La2CBr2 [P-3m1] was studied in HSE06, where its theoretical minimum vertical gap between the valence and conduction bands equals 1.05 eV and its theoretical band gap with SOC equals 1.02 eV.